We ran HSE06 ΔSCF on r2SCAN+rVV10 geometries on a C atom (bonded to O and 2 C, and to O of the surface) of intact adsorbed hexafluoroacetylacetone (enol) on OH-terminated m-ZrO2(-111) (4.5 bridging OH nm⁻²) (surface coverage 0.75 nm⁻²) (remark: its lab check passed, but had no case like this; at best metastable, as a reacted form is lower; a bond of the surface opens) and found that its C 1s core-electron binding energy (CEBE) from the adsorbate-free substrate's vacuum level on a scale anchored to one measured line is 293.69 eV.
We ran r2SCAN on interstitial O in a non-crystalline In-Ga-Zn mixed oxide (In:Ga:Zn = 3:2:1 by moles of metal) (at a site where it relaxes in charge state 0 to a peroxide ion, with O–In bonds of 2.12 and 2.18 Å on one O and 2.19 and 2.25 Å on the other) (remark: a learned potential made the glass; not checked against measurements, and a related check on crystals missed; the RPA puts such levels lower in energy; one site in one model) and found that its (0/−2) CTL below the CBM is 0.46 eV.
We ran rev-vdW-DF2 on the elementary step Ir(CH3)(CO)3* → Ir(CO)3* + CH3* on IrAl(110) with mixed Al/Ir termination (remark: this method puts whole depositions too far uphill) and found that its ΔrE for separately adsorbed species is -0.18 eV.
When an O atom (bonded to 1 In and 2 Ga; 3.53 Å from the defect) at interstitial H (charge +1; as a hydroxyl; nearest metals Ga at 2.5 Å, Zn at 2.5 Å, Zn at 2.9 Å, In at 3.1 Å and In at 3.4 Å) in amorphous InGaZnO4 of low density (5.24 g/cm³) is calculated with LAK on r2SCAN geometries (remark: such values missed their lab check; a learned potential made the glass), the ¹⁷O quadrupolar coupling constant C_Q is 5.93 MHz.
When interstitial O at the asymmetric 22° grain boundary (10 -9 -1 7)/(5 -11 6 7) in hcp Ru (site ranked 3 of 136 from the most stable by a learned potential, 0.84 solute atoms per nm²) is calculated with PBEsol + Landauer transport (remark: the same calculation in r2SCAN missed its lab check on pure metals' clean boundaries; the solute changed the boundary's structure), the ΔRA relative to the clean boundary is -0.022 fΩ m², the ASR (area-specific resistance) is 0.646 fΩ m², the mean reflection coefficient for electrons arriving from the (10 -9 -1 7) grain is 49.9 %, the mean reflection coefficient for electrons arriving from the (5 -11 6 7) grain is 51.1 % and the G/A (Landauer) is 0.7823 ×10¹⁵ S/m².
When a Ga atom (neighbours O at 1.79, 1.82 and 1.83 Å; nearest metal Ga at 2.87 Å; 2.15 Å from the defect) at an O vacancy holding one H (charge 0; as H on metal; the missing O was bonded to 2 Ga and 1 Zn; nearest metals Zn at 1.6 Å, Ga at 1.9 Å, Ga at 2.2 Å, Zn at 3.3 Å and Zn at 3.6 Å) in amorphous gallium zinc oxide with an atomic Ga:Zn ratio of 2:1 is calculated with r2SCAN (remark: a learned potential made the glass; this form is never the stable one in HSE06), the s-projected atomic spin population (PAW sphere) is 0.020 electrons, the np↑ − np↓ within the atomic PAW sphere is 0.058 electrons and the d-projected spin population within the atomic PAW sphere is 0.019 electrons.
We ran transition-state theory on ωB97M(2)//PBE0-D3(BJ) on the gas-phase reaction SbH2F → SbH + HF (remark: not checked against measurements; the products need a change of spin) and found that its log10 of the high-pressure-limit unimolecular rate constant k∞ in s⁻¹ at 200 °C is -11.5, its log10 of the high-pressure-limit unimolecular rate constant k∞ in s⁻¹ at 300 °C is -7.1 and its log10 of the high-pressure-limit unimolecular rate constant k∞ in s⁻¹ at 400 °C is -4.0.
We ran r2SCAN on the Σ59 (7-13)[11-2] symmetric tilt grain boundary in CsCl-type NiAl and found that its minimum Al-Al distance is 2.67 Å, its minimum Al–Ni separation is 2.26 Å and its minimum Ni-Ni distance is 2.34 Å.
We ran transition-state theory on r2SCAN+rVV10 on the reaction N-H* + Hf(NEtMe)4 → N-Hf(NEtMe)3* + HNEtMe (Hf(NEtMe)4 = tetrakis(ethylmethylamido)hafnium) at a full inhibitor layer of butanal (bound by butanal → C4H8O*; 0.9 per nm²) on amorphous Si3N4 with 4.3 NH2 and 4.3 NH per 100 Å² of surface (1.16 nm² supercell, gas pressure 10 Pa) (remark: not checked against measurements; crowded by its periodic images; its edge-sharing tetrahedra may be unusually reactive; one patch of a glass that a learned potential made; the slab has a lower form; with estimated vibrations) and found that its log10 of the net rate per site in s⁻¹ at 150 °C, ignoring competing reactions is 2.6, its log10 of the net rate per site in s⁻¹ at 250 °C, ignoring competing reactions is 1.0 and its log10 of the net rate per site in s⁻¹ at 350 °C, ignoring competing reactions is 0.0.
When the reaction O-[C4H12NSi]* + HfCp2Me2 → O-Hf(C5H5)2Me* + [C4H12NSi]Me (HfCp2Me2 = bis(cyclopentadienyl)dimethylhafnium) at a full inhibitor layer of bis(dimethylamino)dimethylsilane (bound by SiMe2(NMe2)2 + H* → SiC4H12N* + C2H7N; 1.7 per nm²), less one molecule per cell, on amorphous HfO2 with 6.7 OH per nm² (1.19 nm² cell, gas at 10 Pa) is calculated with transition-state theory on optB88-vdW//r2SCAN+rVV10 (remark: not checked against measurements; an unconfirmed saddle; one patch of a glass that a learned potential made; other bonds change too; with estimated vibrations), the log10 of the first-order rate constant for reaction of the adsorbed species, in s⁻¹, at 250 °C is -15.9.
We ran PBEsol on Cu substituting for Al at the coincidence interface of Al3Sc(111) with O-terminated α-quartz SiO2(0001) (one solute atom per 0.87 nm², matched at 3:4 surface cells, rotated by 30°, SiO2 strained by 1.7% and 1.7%) (remark: not checked against measurements; an idealized interface, with no sites tried inside the SiO2; the partner has distorted; a lower structure may exist; the solute relaxes over 1 Å off that site) and found that its energy change on moving the solute from a substitutional site in bulk Al3Sc to the most stable segregation site is -0.63 eV.
When the process HfH2(g) + e⁻ → HfH(g) + H⁺(g) + 2e⁻ is calculated with r2SCAN-D4//ωB97X-D3(BJ) (remark: not checked against measurements), the thermochemical onset at 0 K is 16.58 eV.
When wurtzite AlN with B on 8.33% of the cation sites and Y on 8.33% of the cation sites (stress-free, one quasi-random Al40B4Y4N48 cell, single domain) is calculated with PBEsol (remark: not checked against measurements), the elastic stiffness coefficient c11 (Voigt notation) is 285 GPa, the elastic stiffness coefficient c12 (Voigt notation) is 103 GPa, the elastic stiffness coefficient c13 (Voigt notation) is 115 GPa, the elastic stiffness coefficient c33 (Voigt notation) is 304 GPa and the elastic stiffness coefficient c44 (Voigt notation) is 93 GPa.
We ran scalar-relativistic LDA on an isolated pair of neutral Ge and Mo atoms (lowest electronic state found, head-on collision, by centre-of-mass energy) (remark: not checked against measurements) and found that its internuclear separation at closest approach for E = 1000 eV is 0.615 Å and its internuclear separation at closest approach for E = 3000 eV is 0.4411 Å.
When Zr5AlSn3 (space group P6_3/mcm) (crystal structure from r2SCAN) is calculated with PBEsol + Boltzmann transport with a constant mean free path (remark: not checked against measurements), the transverse Lorentz-force magnetoresistance Δρ/ρ (mean over three axes, B × MFP = 100 T nm) is 4.8 %, the transverse Lorentz-force magnetoresistance Δρ/ρ (mean over three axes, B × MFP = 1000 T nm) is 93 %, the orbital LMR at B × MFP = 100 T nm (mean of three axes) is 2.1 % and the orbital LMR at B × MFP = 1000 T nm (mean of three axes) is 29 %.
When F on O's site next to a vacancy of In in bixbyite In2O3 (space group Ia-3) (charge -1, spin 1/2, on the In site with 6 O at a mean 2.19 Å, about C1 symmetry, nucleus: In with 6 O at 2.05 to 2.28 Å, 2.28 Å from the atom with the most spin) is calculated with PBEsol on HSE06 geometries (remark: this charge is never the stable one), the net spin within the atom's Voronoi cell is -0.005 electrons.
We ran r2SCAN+rVV10 on the reaction Ru(tmm)(CO)3 → Ru(tmm)(CO)3* (between the inhibitors; Ru(tmm)(CO)3 = tricarbonyl(trimethylenemethane)ruthenium) at a full inhibitor layer of ethanol (bound by EtOH → C2H5O* + ½ H2; 5.9 per nm²) on Mo(110) (clean surface) (supercell area of 1.54 nm²) (remark: not checked against measurements; the inhibitors move aside, over an unknown barrier) and found that its ΔEr for forming the adsorbed products from the non-interacting reactants is -2.96 eV.
We ran PBEsol on HSE06 geometries on a vacant silicon site in hafnon (HfSiO4) (net charge -3, electron spin 1/2, roughly Cs local symmetry) (remark: this charge is never the stable one) and found that its N↑ − N↓ summed over all Hf atoms is -0.01 electrons, its N↑ − N↓ summed over all O atoms is 0.99 electrons and its N↑ − N↓ summed over all Si atoms is 0.01 electrons.
When orthorhombic antipolar HfO2 (space group No. 61, Pbca) containing tin on 3.12% of its cation sites (fully relaxed Hf31SnO64 supercell, one special quasi-random structure) is calculated with r2SCAN+rVV10 (remark: not checked against measurements), the energy above the polar orthorhombic phase (Pca2_1) is -19.1 meV per formula unit.
We ran HSE06 on nickel at the gallium position in GaN (charge 0, spin 3/2, about C3v symmetry, nucleus: Ga with 4 N at 1.95 Å, 5.18 Å from the atom with the most spin) (remark: the isotropic part lacks core polarization) and found that its ⁶⁹Ga isotropic hyperfine coupling is -1.62 MHz and its Ga-69 dipolar hyperfine constant A_dip (A∥ = A_iso + 2A_dip) is 0.04 MHz.
When the dissociation step Al(CH3)(a) → Al(a) + CH3(a) on cobalt (0001) is calculated with harmonic transition-state theory on r2SCAN+rVV10//rev-vdW-DF2 (remark: the same calculation in rev-vdW-DF2 missed its lab check on barriers), the log10 of the rate constant of the forward reaction in s⁻¹ at 200 °C is -1.2, the log10 of the rate constant of the forward reaction in s⁻¹ at 300 °C is 1.0, the log10 of the rate constant of the forward reaction in s⁻¹ at 400 °C is 2.5 and the log10(k_rev/s⁻¹) at 300 °C, per site at unit coverages is 8.5.
When an O atom (neighbours Ga at 1.78 Å (which has 4 O), Ga at 1.79 Å (5 O); 2.93 Å from the defect) at an O vacancy (charge 0; the missing O was bonded to 3 Ga; nearest metals Ga at 1.4 Å, Ga at 1.5 Å, Ga at 2.1 Å, Ga at 3.2 Å and Ga at 3.3 Å) in amorphous Ga-Zn oxide (Ga:Zn = 5:1) is calculated with LAK on r2SCAN geometries (remark: such values missed their lab check; a learned potential made the glass), the ¹⁷O quadrupolar coupling constant C_Q is 5.28 MHz and the asymmetry ηQ of the quadrupole coupling tensor is 0.81.
When P on Al's site in alpha-Al2O3 (space group R-3c) (net spin 1 μB at charge -3 and 0 μB at charge -4) is calculated with r2SCAN (remark: one charge is never the lowest (negative U); an unsure charge correction; such values missed their lab check), the free-to-bound emission linewidth at 0 K (hole capture in charge state -4) is 0.68 eV.
We ran harmonic transition-state theory on optB88-vdW//rev-vdW-DF2 on the reaction CH2NH* → CH2* + NH* on Si-terminated C54-TiSi2(111) (remark: the same calculation in rev-vdW-DF2 missed its lab check on barriers) and found that its log10 of the rate constant of the forward reaction in s⁻¹ at 200 °C is 2.1, its log10 of the rate constant of the forward reaction in s⁻¹ at 300 °C is 4.1, its log10 of the rate constant of the forward reaction in s⁻¹ at 400 °C is 5.6, its log10(k_rev/s⁻¹) at 300 °C, per site at unit coverages is 1.1 and its log10 of the reactive sticking coefficient at 300 °C is -0.1.